First-principles data

According to r²SCAN, Zn2CdSTe2 in C222, #21 has a lowest ω_opt(Γ) (< 0 if imaginary) of 24.16 cm-1.